Simulation summary

Formula; Case; Method; Remark; Shortest B–O separation, defect charge 0 [Å]; Magnitude of the B displacement from its lattice site for defect charge 0 [Å]
rhombohedral LaAlO3; boron dopant on an aluminum site (B_Al); r²SCAN; this charge state isn't settled; 1.39; 0.89